First-principles data

monoclinic PNO (Cc) by PBEsol => volume per atom 12.7 Å^3/atom
Sc2NiZn (Amm2) by PBEsol => formation energy -0.37 eV/atom
tetragonal YFe₂SiGe (I4mm) by PBEsol => volume per atom 15.0 Å^3/atom
trigonal SrInO₆I (P312) by GAM => frequency of the lowest Γ-point optical mode (negative values denote imaginary frequencies) 104.8 cm^-1, ε∞ (isotropic average) 3.341, zero-frequency electronic refractive index (directional average) 1.828, refractive index difference ne − no -0.158